{"compound": "reactant complex of the gas-phase reaction Hf(CH3O)3Cp + Si(OH)3(Si(OH)3) → Hf(Si(OH)3)(CH3O)2Cp + Si(OH)3(OCH3)", "system": "singlet; second reactant: a molecular model of an oxygen vacancy, which is an Si-Si bond; surface modeled: silica", "method": "ωB97X-D3(BJ)", "Si-O distance (bond that the reaction forms) [Å]": 1.70, "Si-O Mayer bond order (bond that the reaction forms)": 0.89}
{"compound": "amorphous Ga2O3", "system": "Ga atom (bonded to 4 O and 1 H; to 5 O without the defect; 1.93 Å from the defect) at an O vacancy with one H 2.9 Å away (charge -1; as H on metal; the missing O was bonded to 3 Ga; the metals nearest to the vacant site are Ga at 1.3 Å, Ga at 1.6 Å, Ga at 2.6 Å, Ga at 3.5 Å and Ga at 3.5 Å)", "method": "r²SCAN", "remark": "not checked against measurements; a learned potential made the glass; metals trap two of the electrons; without the cell's charged background, about 0.2 eV higher per unit of positive charge; with the core hole its sign may differ", "initial-state Ga 1s binding-energy shift (relative to its element's mean in the defect-free film) [eV]": -0.22, "initial-state Ga 1s binding-energy shift (relative to the same atom without the defect) [eV]": -0.14}